{"formula": "MgNi2Si2", "sg": "Cmcm", "case": "(113) surface, no spin", "xc": "r2SCAN", "surface energy [J/m2]": 1.18}
{"formula": "NaPaO3(100) surface", "sg": "Pm-3m, #221", "xc": "r2SCAN", "remark": "may be polar", "surface energy [J/m2]": 1.44}